CdCu (P-6m2)
functional: PBEsol
bulk modulus K: 105 GPa